Computed values

| Compound | Symmetry | Theory | Result |
|---|---|---|---|
| TlFeCl5 | P-1, triclinic | r2SCAN+U+rVV10 | n-type DOS effective mass 3.0 m₀; effective density of states in the conduction band at room temperature 1.3e+20 cm^-3; separation between the lowest conduction band and the next one of the same spin 0.29 eV; m_h 3.7 m₀; m*_DOS,h 3.2 m₀; effective density of states in the valence band at room temperature 1.5e+20 cm^-3 |
| YAgS2 | P-421m, tetragonal | r²SCAN | n-type DOS effective mass 0.51 m₀; effective density of states in the conduction band at room temperature 9.1e+18 cm^-3; energy separation between the two lowest conduction bands 0.19 eV; m_h 0.71 m₀; m*_DOS,h 0.69 m₀; effective density of states in the valence band at room temperature 1.4e+19 cm^-3 |